Calculated properties

a (0 1 1)-oriented TaBa₃As₃O surface in Pnma (terminated by BaAs over BaAs and TaO) was studied in r2SCAN+rVV10, where its specific surface energy equals 0.76 J m⁻². Within HSE06, a C_O center in CsOH in Pnma (remark: further charges may be stable) is found to have a (+2/+4) defect level above the top of the valence band of 2.01 eV, a (+2/+4) defect level below the bottom of the conduction band of 3.41 eV, a (+1/+2) defect level above the top of the valence band of 3.31 eV, a (+1/+2) defect level below the bottom of the conduction band of 2.11 eV, a (0/+1) defect level above the top of the valence band of 3.71 eV and a (0/+1) defect level below the bottom of the conduction band of 1.72 eV. a (1 0 0)-oriented TiNaRb₃O₄ surface in P2₁/c (terminated by Rb over O, from the bulk band edges) was studied in r2SCAN, where its CBM depth below vacuum equals -0.59 eV. A Br_Se center in Al₂BiSe₄ in P4/nnc was studied in r2SCAN+rVV10 with HSE06 band edges, where its zero-phonon energy for hole capture at a centre of charge 0 equals 2.16 eV, its lattice reorganization energy λ (h⁺ capture, initial q = 0) equals 0.74 eV, its mean phonon energy of the q → q + 1 hole-capture transition with q = 0 equals 19 meV, its lower bound on the electron–phonon coupling strength (Huang–Rhys S) for hole capture at defect charge 0 equals 38.2, its classical energy barrier for hole capture by multiphonon emission at charge 0 equals 0.68 eV and its emission maximum assuming radiative hole capture by a center of charge 0 equals 1.42 eV. a (0 0 1)-oriented Al₂Ga₃Ca₃ surface in Cmcm (terminated by Ca over Al and, on the other side, terminated by CaGa over Ca) was studied in r2SCAN, where its mean E_surf equals 0.88 J m⁻² and its mean direction-averaged surface stress (tensile positive) equals 0.5 N/m. A neutral In vacancy in Cu2HfIn in Fm-3m (In-rich) was studied in r2SCAN (remark: ends as Cu on In's site beside a vacancy of Cu), where its formation energy E_f equals 0.99 eV. Within r2SCAN+U, a V_Mg⁰ center in Ni₄MgO₈ in R3̄m (Mg-rich) is found to have a change in net magnetic moment of 0.0 μB. Within r2SCAN with HSE06 band edges, an Y_Sr center in Au₂SrO₄ in I4₁/a (remark: further charges may be stable) is found to have a N_unpaired (q = +1) of 0.00 and a N_unpaired (q = 0) of 1. Within r2SCAN+U, the (110) surface of K2Fe(SO4)F3 in Pbcn (ending in half a plane of O over K) is found to have a local magnetic moment of the topmost Fe atoms of 4.01 μB. Within r2SCAN with HSE06 band edges, a V_Te center in TiCu₂Te₃ in C2/m (4i Wyckoff site with reduced coordinates (0.42, 0, 0.64)) (remark: further charges may be stable) is found to have a N_unpaired (q = +1) of 1. C on Bi's site in ZrCoBi in F-43m was studied in r2SCAN with HSE06 band edges, where its ZPL energy for electron capture by the 0 charge state equals 0.70 eV, its Franck–Condon shift for electron capture at charge 0 equals 0.23 eV, its mean energy of the phonons coupled to electron capture by a center of charge 0 equals 23 meV, its classical CC-diagram barrier to nonradiative electron trapping by a defect of charge 0 equals 0.23 eV, its luminescence peak if a centre of charge 0 captures an electron radiatively equals 0.47 eV and its emission bandwidth at 300 K for electron capture by a center of charge 0 equals 0.27 eV. The (110) surface of InGaN2 in I-42d (ending in N over InGa, from the bulk band edges) was studied in r2SCAN, where its CBM depth below vacuum equals 4.85 eV. The (110) surface of Cu2SiSe2S in Cmc21 (ending in SiSeS over Cu, from the bulk band edges) was studied in r2SCAN, where its VBM depth below vacuum equals 5.17 eV. A N_S center in NdKS₂ in R3̄m was studied in HSE06 (remark: 4f levels left out), where its (+1/+2) defect level above the top of the valence band equals 0.99 eV, its (+1/+2) defect level below the bottom of the conduction band equals 2.14 eV, its (-1/+1) defect level above the top of the valence band equals 1.08 eV and its (-1/+1) defect level below the bottom of the conduction band equals 2.04 eV. Within HSE06, Ti on Pb's site in PbTi3O7 in P21/m (remark: further charges may be stable) is found to have a (+1/+2) defect level above the top of the valence band of 2.57 eV and a (+1/+2) defect level below the bottom of the conduction band of 0.75 eV. Within r2SCAN, In₅Y₄La in P4/mmm is found to have an average volume per atom of 27.3 Å³ per atom.